When the band of the Hf-O stretch of OH bonded to two Hf (mixed with the skeletal bend at Hf bonded to three Cl and three O; one mode per cell) at the reacting site after the step O-H* + HfCl4 → O-HfCl3* + HCl on hydroxylated (-111)-oriented monoclinic HfO2 surface with 2.3 × 10¹⁴ terminal and 2.3 × 10¹⁴ bridging OH per cm² (1.3 nm² surface cell) is calculated with DFT-PBEsol (remark: not checked against measurements; the product may have lower forms; less sure, as it couples to atoms that were held; rough, from few k-points), the IR intensity per cell summed over both in-plane directions is 97 km/mol. When Hf on Be's site in wurtzite BeO (P63mc) (charge +2, no free-carrier scattering, 1e20 defects/cm³) is calculated with PBEsol (partly with r2SCAN force constants) + T-matrix and Boltzmann transport (remark: the same calculation in r2SCAN missed its lab check on dopants that give free carriers; the defect's scattering is probably a little low; rough, as a distortion around the defect is nearly unstable), the lattice thermal conductivity perpendicular to the c axis at room temperature is 124 W/m-K and the κ_L ∥ c at room temperature is 136 W/m-K. We ran B2GP-PLYP-D3(BJ)//ωB97X-D3(BJ) on the gas-phase dissociative ionization e⁻ + SiH(OEt) → SiH + OEt⁺ (rearranged) + 2 e⁻ (remark: not checked against measurements) and found that its thermodynamic threshold energy at 0 K is 10.93 eV. When an In atom (bonded to 5 O; 3.18 Å from the defect) at an O vacancy holding two H (charge +2; as one H on metal and a hydroxyl; the missing O was bonded to 2 In and 1 Zn; nearest metals Zn at 1.9 Å, In at 2.0 Å, In at 2.3 Å, In at 3.2 Å and In at 3.4 Å) in amorphous In-Zn oxide (In:Zn = 1:1) is calculated with DFT-r2SCAN (remark: not checked against measurements; a learned potential made the glass; without the cell's charged background, about 0.2 eV higher per unit of positive charge; with the core hole its sign may differ), the In 1s binding energy shift without final-state effects, relative to the In average in the defect-free film is 0.21 eV and the initial-state contribution to the In 1s binding energy shift, referenced to the same atom with no defect present is -0.08 eV. We ran r2SCAN-D4//ωB97X-D3(BJ) on the gas-phase dissociative electron attachment e⁻ + LaCl2Br → LaCl2⁻ + Br (remark: not checked against measurements) and found that its thermodynamic threshold energy at 0 K is 3.47 eV. When the reaction MoHCp(CO)3(g) + 10/3 O3(g) → Mo(s) + 5 CO2(g) + 3 CO(g) + 3 H2(g) is calculated with RPBE//rev-vdW-DF2 (remark: this method missed its lab check, putting depositions too far uphill), the reaction energy (electronic) is -22.48 eV, the Gibbs reaction energy at 200 °C, all gases at 1 bar each is -27.10 eV, the Gibbs reaction energy at 300 °C, all gases at 1 bar each is -27.98 eV and the Gibbs reaction energy at 400 °C, all gases at 1 bar each is -28.85 eV. When an In atom (bonded to 5 O; to 6 O without the defect; 2.07 Å from the defect) at an O vacancy (charge 0; the missing O was bonded to 2 In and 2 Zn; nearest metals In at 1.7 Å, Zn at 1.9 Å, In at 2.1 Å, Zn at 2.1 Å and Ga at 3.4 Å) in InGaZnO4 in a low-density amorphous state at 5.24 g/cm³ is calculated with DFT-r2SCAN (remark: not checked against measurements; a learned potential made the glass; with the core hole its sign may differ), the In 1s binding energy shift without final-state effects, relative to the In average in the defect-free film is -0.29 eV and the initial-state contribution to the In 1s binding energy shift, referenced to the same atom with no defect present is 0.29 eV. We ran DFT (LDA) on antipolar orthorhombic (Pbca) HfO2 with Al on 6.25% of the cation sites and compensating vacancies on 1.56% of the O sites (clamped to the polar phase's (111) plane at -3% biaxial strain, in its own lowest orientation, one quasi-random Hf30Al2O63 cell) (remark: not checked against measurements) and found that its shortest pseudocubic lattice parameter is 4.879 angstrom, its middle pseudocubic lattice parameter is 4.930 angstrom and its long-axis lattice parameter of the pseudocubic cell is 5.093 angstrom. When the transition state for diffusion of O into the ferromagnetic Co(0001) surface (oxygen coverage 2.1 nm⁻², connecting the most favorable sites at most 2.15 Å and 2.15–4.3 Å beneath the surface) is calculated with rev-vdW-DF2, the maximal displacement magnitude among host atoms is 0.30 angstrom and the elastic strain energy stored in the host lattice is 1.64 eV. When polar orthorhombic (Pca21) Hf0.5Zr0.5O2 with Be on 6.25% of the cation sites and compensating vacancies on 3.12% of the O sites (stress-free, one quasi-random Hf15Zr15Be2O62 cell, uniform polarization reversal with oxygen crossing the cation planes, through Pbcm) is calculated with DFT-r2SCAN (remark: the same calculation in r2SCAN+rVV10 missed its lab check; real films switch at far lower fields), the homogeneous-switching coercive field from the path's steepest slope, forward is 21.3 MV/cm and the E_c,int from the path's maximum slope, backward direction is 22.6 MV/cm. We ran r2SCAN+rVV10 on the tetragonal polymorph of HfO2 (P42/nmc) with titanium replacing 6.25% of the host cations (film constrained in plane to the (111) net of the polar phase, biaxially strained by +3%, own lowest-energy orientation, alloy modeled by one Hf30Ti2O64 SQS) (remark: this method missed its lab check; the tetragonal cell is distorted, and is tetragonal only on average) and found that its average low-frequency dielectric constant at constant strain is 35.7, its static ε^S_33 in the film frame, fourfold axis at ~55° to the film normal is 26.3, its lowest eigenvalue of the clamped static dielectric tensor is 18.5, its intermediate principal static κ at fixed strain is 32.8 and its maximum principal static dielectric constant, strain-clamped is 55.7. When the aqueous oxidation of the Ge-Ge bond of GeH2(GeH3)-GeH3 (a cluster model of germanium) by H2O2 (3 further explicit waters, etchant at 1 mol/L, one-step oxidation) is calculated with DLPNO-CCSD(T)/CBS//B3LYP-D4 plus ωB97M-V/SMD solvation (remark: this method missed its lab check), the free energy of the pre-reaction complex with respect to the isolated reactants at 25 °C is 31.6 kJ mol⁻¹, the Gibbs energy of the transition state relative to the separated reactants (2 Ge-O bonds form, Ge-Ge breaks, O-O breaks and 4 H transfers, 25 °C) is 159.8 kJ/mol and the product-complex free energy at 25 °C, referenced to the free reactants is -328.4 kJ mol⁻¹. We ran PBE0-D3(BJ) on the gas-phase reaction [Sb(OiPr)3]2 → 2 Sb(OiPr)3 (remark: not checked against measurements) and found that its ΔH_diss at 298 K is 60.0 kJ mol⁻¹ and its reaction entropy at 298 K and 1 bar is 220 J/(mol K). We ran harmonic transition-state theory on r2SCAN+rVV10//rev-vdW-DF2 on the splitting of C2H6* into 2 CH3* on the silicon-terminated (210) plane of TiSi (b the shortest axis, a the longest) (remark: the same calculation in rev-vdW-DF2 missed its lab check on barriers) and found that its log10(k_f/s⁻¹) at 200 °C is -14.6, its log10(k_f/s⁻¹) at 300 °C is -10.0, its log10(k_f/s⁻¹) at 400 °C is -6.7, its log10(k_rev/s⁻¹) at 300 °C, per site at unit coverages is -5.3 and its base-10 logarithm of the reactive sticking coefficient at 300 °C is -21.6. When an adlayer of atomic Cl on Si/Ti-terminated C54-TiSi2(131) (axes a < b < c) (1.11 nm² cell) is calculated with rev-vdW-DF2, the work function at an adsorbate density of 9.0 nm⁻² is 5.66 eV, the layer-averaged Bader charge of the adsorbates at a surface density of 9.0 nm⁻² is -0.61 e, the work function at an adsorbate density of 10.0 nm⁻² is 5.52 eV and the layer-averaged Bader charge of the adsorbates at a surface density of 10.0 nm⁻² is -0.62 e. We ran ωB97M-V/SMD//B3LYP-D4 with 12 explicit outer waters and a learned potential's vibrations on the aqueous conversion of [Ga(CH3N5)2(OH)2(H2O)2]⁺ (octahedral, singlet, ligand bound by 2 ring N, protonated at ring N ×2) to [Ga(CH3N5)2(OH)2(H2O)]⁺ (trigonal bipyramidal, singlet, ligand bound by 2 ring N, protonated at ring N ×2) (balanced by liquid water; ligand, in any protonation state: 5-aminotetrazolate) (remark: not checked against measurements; unsure by about 10 kJ/mol; a structure keeps a stray imaginary mode) and found that its standard Gibbs free energy change at 25 °C is 5.0 kJ mol⁻¹. We ran r2SCAN+rVV10 on P21/c HfO2 with 6.25% of the cations replaced by Cd, charge-balanced by O vacancies at 3.12% site concentration (fully relaxed Hf30Cd2O62 supercell, one special quasi-random structure) and found that its average low-frequency dielectric constant at constant strain is 17.0, its lowest eigenvalue of the clamped static dielectric tensor is 14.6, its intermediate principal static κ at fixed strain is 17.7 and its maximum principal static dielectric constant, strain-clamped is 18.7. We ran r2SCAN+rVV10 on RuCp2 adsorbed on bare wurtzite ZnO(10-10) (coverage 0.75 × 10¹⁴ cm⁻², molecular state) (remark: not checked against measurements) and found that its adsorbate binding energy E_b (more negative = stronger binding) is -1.10 eV. We ran DFT-r2SCAN on Ti diffusion along the Σ9 (114)[1-10] symmetric tilt grain boundary in bcc W (remark: this method missed its lab check) and found that its segregation energy relative to the most stable site in bulk W (negative = favourable) is -0.48 eV. When the gas-phase dissociation AsMe⁺ → As⁺ + CH3 is calculated with ωB97M-V//ωB97X-D3(BJ) (remark: not checked against measurements; an atom's spin-orbit lowering may be too small), the D(0 K) is 3.55 eV. We ran LAK on r2SCAN geometries on an O atom (bonded to 2 Ga and 1 Zn; 3.13 Å from the defect) at an O vacancy (charge 0; the missing O was bonded to 3 Ga; nearest metals Ga at 1.4 Å, Ga at 1.6 Å, Ga at 2.3 Å, Zn at 3.2 Å and Ga at 3.3 Å) in Ga-Zn-O in the amorphous phase (Ga:Zn at. ratio 2:1) (remark: such values missed their lab check; a learned potential made the glass) and found that its ¹⁷O NMR quadrupolar coupling parameter C_Q is 4.43 MHz. We ran rev-vdW-DF2//r2SCAN+rVV10 on the reaction N-H* + Si(nPr)Cl3 → N-Si(nPr)Cl2* + HCl (Si(nPr)Cl3 = trichloro(propyl)silane) on amorphous Si3N4 film surface with NH2 and NH site densities of 4.3 and 4.3 nm⁻², respectively (surface cell area 1.16 nm²) (remark: not checked against measurements; its edge-sharing tetrahedra may be unusually reactive; one patch of a glass that a learned potential made; the slab has a lower form) and found that its ΔE_r for forming the adsorbed products from the non-interacting reactants is -0.26 eV, its ΔE, separated reactants → separated products is -0.01 eV and its energy required to desorb the gaseous product is 0.26 eV. We ran r2SCAN+rVV10 on initially bare Si0.5Ge0.5(100), with buckled dimers (p(2×2)), after adsorbing 16.3 F per nm² (1.23 nm² supercell) (remark: a rebuilt layer, which a real surface needn't reach; one random arrangement of the alloy) and found that its Q_Bader (mean, before modification) of surface Ge that ends up bonded to 1 added F is 0.02 e, its mean net atomic charge (Bader) after modification, surface Ge with 1 added F neighbors is 0.47 e, its mean length of the intact back bonds to Ge, Si before the modification (surface Ge bonded to 1 F of the added atoms) is 2.486 Å and its mean length of the intact back bonds to Ge, Si after the modification (surface Ge bonded to 1 F of the added atoms) is 2.429 Å. When gaseous TiF4(AsH3) (name: (arsine)tetrafluorotitanium) is calculated with ωB97X-D3(BJ), the ∠(F–Ti–F)_max is 117 degrees.